DFT results

BEEF-vdW + harmonic transition-state theory on rescaled rev-vdW-DF2 geometries and vibrations run on near-surface diffusion of atomic Si into the Rh(110) slab, 1.6 Si per nm², inward diffusion, most stable site on the surface to most stable site at 2.15–4.3 Å depth (remark: not checked against measurements; a whole plane shifted sideways, so it may depend on the slab's size; the saddle leads to a state with a displaced host atom) finished: log₁₀ rate constant (s⁻¹) at 200 °C = -25.1, log₁₀ rate constant (s⁻¹) at 300 °C = -18.6, log₁₀ rate constant (s⁻¹) at 400 °C = -14.0
transition-state theory on r2SCAN+rVV10 run on amorphous Si44O66 (SiOₓ, x = 1.5), reaction Si-Si + H2 → Si-H + H-Si of one molecule with one Si-Si bond, at one 2.41 Å bond picked as typical, with the attacked Si bonded to 4 Si, and the leaving Si to 2 O and 2 Si at angles of 102°, 110° and 118° to the bond (remark: not checked against measurements; the glass is a bond-switching model; other bonds change too; may be several orders of magnitude too high; no tunnelling or back reaction) finished: log10 rate coefficient (s⁻¹, molecule already at the bond, 25 °C) = -29.2, log₁₀ k_eff (effective rate per bond in s⁻¹, equilibrium with 1 bar gas, 25 °C) = -30.8
rev-vdW-DF2 + harmonic transition-state theory run on diffusion of subsurface F toward the Si-terminated tetragonal MoSi2(112) surface, least strongly bound atom of the F adlayer (4.8 nm⁻², 4 per cell), from its lowest-energy site within 2.15 Å below the surface to its lowest-energy adsorption site, other adatoms remaining on the surface (remark: not checked against measurements; a host atom moved far off its site; the highest saddle may be that of a move along the surface; the saddle leads to a state with a displaced host atom) finished: log₁₀ rate constant (s⁻¹) at 200 °C = 0.9, log₁₀ rate constant (s⁻¹) at 300 °C = 3.1, log₁₀ rate constant (s⁻¹) at 400 °C = 4.7
transition-state theory on r2SCAN+rVV10 run on a-WO3, reaction W-O + H2 → W-H + H-O of one molecule with one W-O bond, single typical site: bond length 2.02 Å, W under attack with 5 O neighbors, departing O with 2 W neighbors and a bond angle of 170° (remark: not checked against measurements; a learned potential made the glass; its cells are open ones, with large voids; may be several orders of magnitude too high; the search is unsure in glasses with a metal; reducing the cations instead may be far more favourable; rough, as the saddle's unstable mode wasn't resolved; the attacked bond doesn't fully break; no tunnelling or back reaction) finished: log10 rate coefficient (s⁻¹, molecule already at the bond, 25 °C) = -23.6, log₁₀ k_eff (effective rate per bond in s⁻¹, equilibrium with 1 bar gas, 25 °C) = -25.4
transition-state theory on r2SCAN+rVV10 run on a-Al2SiO5, reaction Al-O + HBr → Al-Br + H-O of one molecule with one Al-O bond, at a typical 1.81 Å bond making Al–O–Al angles of 110° and 115°, target Al bonded to 4 O, leaving O to 3 Al (remark: not checked against measurements; a learned potential made the glass; other bonds change too; the search is unsure in glasses with a metal; the attacked bond doesn't fully break; no tunnelling or back reaction) finished: log10 rate coefficient (s⁻¹, molecule already at the bond, 400 °C) = 4.0, log₁₀ k_eff (effective rate per bond in s⁻¹, equilibrium with 1 bar gas, 400 °C) = -18.0, log10 rate coefficient (s⁻¹, molecule already at the bond, 900 °C) = 7.6, log₁₀ k_eff (effective rate per bond in s⁻¹, equilibrium with 1 bar gas, 900 °C) = -8.2
RPBE + harmonic transition-state theory on rescaled rev-vdW-DF2 geometries and vibrations run on near-surface N migration away from the bulk at stepped Ir(211), 9.6 N/nm² adlayer (7/cell), weakest-bound atom, 2.15–4.3 Å deep → subsurface ≤ 2.15 Å deep, most stable site of each range, rest on the surface (remark: not checked against measurements) finished: log₁₀ rate constant (s⁻¹) at 200 °C = -0.6, log₁₀ rate constant (s⁻¹) at 300 °C = 1.8, log₁₀ rate constant (s⁻¹) at 400 °C = 3.5
r2SCAN+rVV10 + harmonic transition-state theory on rescaled rev-vdW-DF2 geometries and vibrations run on diffusion of N toward the bulk at the Ni/Si-terminated NiSi(010) surface, axis convention b < a < c, the least-bound N of an adlayer with θ(N) = 5.2 nm⁻² (3 per cell), other N atoms remaining on the surface, hop from the preferred adsorption site to the preferred site 0–2.15 Å deep (remark: not checked against measurements) finished: log₁₀ rate constant (s⁻¹) at 200 °C = -15.2, log₁₀ rate constant (s⁻¹) at 300 °C = -10.3, log₁₀ rate constant (s⁻¹) at 400 °C = -6.8
BEEF-vdW + harmonic transition-state theory on rescaled rev-vdW-DF2 geometries and vibrations run on H diffusing outward at the Ru(10-10) surface, 14.4×10¹⁴ H atoms/cm² adlayer (10 per cell), weakest-bound atom, others on the surface, most stable site 2.15–4.3 Å deep → most stable site ≤ 2.15 Å deep, no tunneling correction (remark: not checked against measurements) finished: log₁₀ rate constant (s⁻¹) at 200 °C = 4.4, log₁₀ rate constant (s⁻¹) at 300 °C = 5.9, log₁₀ rate constant (s⁻¹) at 400 °C = 7.0
BEEF-vdW + harmonic transition-state theory on rescaled rev-vdW-DF2 geometries and vibrations run on H diffusing outward at the Co(0001) surface in the ferromagnetic state, H coverage 10.5 nm⁻² (5 atoms/cell), the most weakly held atom returning from its lowest-energy site at depth ≤2.15 Å to its lowest-energy surface site, the rest remaining adsorbed, no tunneling (remark: not checked against measurements) finished: log₁₀ rate constant (s⁻¹) at 200 °C = 10.8, log₁₀ rate constant (s⁻¹) at 300 °C = 11.2, log₁₀ rate constant (s⁻¹) at 400 °C = 11.5
r2SCAN+rVV10 + harmonic transition-state theory on rescaled rev-vdW-DF2 geometries and vibrations run on inward diffusion of P on Si/Ti-terminated TiSi2 (C54) (131), a < b < c, areal density 1.4 P nm⁻², inward hop from the lowest-energy on-surface site to the lowest-energy site no deeper than 2.15 Å (remark: not checked against measurements; the saddle leads to a state with a displaced host atom) finished: log₁₀ rate constant (s⁻¹) at 200 °C = -33.0, log₁₀ rate constant (s⁻¹) at 300 °C = -25.0, log₁₀ rate constant (s⁻¹) at 400 °C = -19.5
r2SCAN+rVV10 + harmonic transition-state theory on rescaled rev-vdW-DF2 geometries and vibrations run on inward diffusion of C at γ-TiAl(110) terminated by Al, indices of the four-atom cell, 1.5 C atoms/nm², from its most stable site up to 2.15 Å deep to that 2.15 to 5 Å deep (remark: not checked against measurements; the slab may have a lower magnetic state; a whole plane shifted sideways, so it may depend on the slab's size) finished: log₁₀ rate constant (s⁻¹) at 200 °C = -15.3, log₁₀ rate constant (s⁻¹) at 300 °C = -10.3, log₁₀ rate constant (s⁻¹) at 400 °C = -6.8
BEEF-vdW + harmonic transition-state theory on rescaled rev-vdW-DF2 geometries and vibrations run on inward diffusion of N at the stepped Mo(321) surface, the most weakly bound atom of an adsorbed layer of 10.8 N atoms/nm² (6 per cell), with the others left on the surface, from its most stable site up to 2.15 Å deep to that 2.15 to 4.3 Å deep (remark: not checked against measurements; metastable, as a structure with another adatom moved lies lower; a whole plane shifted sideways, so it may depend on the slab's size) finished: log₁₀ rate constant (s⁻¹) at 200 °C = -5.5, log₁₀ rate constant (s⁻¹) at 300 °C = -2.3, log₁₀ rate constant (s⁻¹) at 400 °C = 0.0
rev-vdW-DF2 + harmonic transition-state theory run on N diffusion from a deeper to a shallower site at Al/Ru-terminated RuAl(110), 5.3 N/nm² adlayer (4/cell), weakest-bound atom, 2.15–4.3 Å deep → subsurface ≤ 2.15 Å deep, most stable site of each range, rest on the surface (remark: not checked against measurements) finished: log₁₀ rate constant (s⁻¹) at 200 °C = -7.1, log₁₀ rate constant (s⁻¹) at 300 °C = -3.5, log₁₀ rate constant (s⁻¹) at 400 °C = -1.0
rev-vdW-DF2 + harmonic transition-state theory run on outward diffusion of N at the Al-terminated θ-CuAl2(001) surface, the most weakly bound atom of an adsorbed layer of 9.6 N atoms/nm² (7 per cell), with the others left on the surface, from its most stable site 2.15 to 5 Å deep to that up to 2.15 Å deep (remark: not checked against measurements; the layer reconstructs the surface, and other reconstructions may be lower; a whole plane shifted sideways, so it may depend on the slab's size; metastable, as a structure with another adatom moved lies lower; a lower minimum on the inner side makes the barrier from there higher; the saddle leads to a state with another adatom moved) finished: log₁₀ rate constant (s⁻¹) at 200 °C = 0.6, log₁₀ rate constant (s⁻¹) at 300 °C = 2.8, log₁₀ rate constant (s⁻¹) at 400 °C = 4.3
transition-state theory on r2SCAN+rVV10 run on a-Na2Si2O5, reaction Na-O + NH3 → Na-NH2 + H-O of one molecule with one Na-O bond, single typical site, bond length 2.33 Å, first shell of target Na: 5 O, of leaving O: 1 Si and 3 Na, angles to the bond at O: 94°, 101°, 113° (remark: not checked against measurements; a learned potential made the glass; other bonds change too; the search is unsure in glasses with a metal; the attacked bond doesn't fully break; no tunnelling or back reaction) finished: log10 rate coefficient (s⁻¹, molecule already at the bond, 400 °C) = -2.2, log₁₀ k_eff (effective rate per bond in s⁻¹, equilibrium with 1 bar gas, 400 °C) = -8.9, log10 rate coefficient (s⁻¹, molecule already at the bond, 900 °C) = 4.5, log₁₀ k_eff (effective rate per bond in s⁻¹, equilibrium with 1 bar gas, 900 °C) = -2.8
RPBE + harmonic transition-state theory on rescaled rev-vdW-DF2 geometries and vibrations run on outward diffusion of N at the ferromagnetic Ni(111) surface, the most weakly bound atom of an adsorbed layer of 4.2 N atoms/nm² (2 per cell), with the others left on the surface, from its most stable site 2.15 to 4.3 Å deep to that up to 2.15 Å deep (remark: not checked against measurements) finished: log₁₀ rate constant (s⁻¹) at 200 °C = -3.6, log₁₀ rate constant (s⁻¹) at 300 °C = -0.7, log₁₀ rate constant (s⁻¹) at 400 °C = 1.3